Simulation summary

formula  symmetry  case  method  calculated band gap [eV]
trigonal AlAsIn2P2(11-20) surface  P3m1, trigonal  4.2 Å thin film  HSE06@PBE  2.60